Calculated properties

Heusler FeCo2Ge | SCAN | D(E) averaged from about 0.4 eV below to about 0.4 eV above EF 0.220 states/eV per atom | electron spin polarization in an energy window around EF 41.76 % | largest on-site spin moment 3.096 μB
Zr2VWS8, sheet | DFT (PBEsol) (remark: not the ground state) | D(E) averaged from about 0.4 eV below to about 0.4 eV above EF 0.517 states/eV per atom | electron spin polarization in an energy window around EF 27.40 % | in-plane ⟨Y2D⟩ 76.49 N/m | alloy formation energy referenced to the corresponding ZrVS4 and ZrWS4 sheets -4.808 meV per atom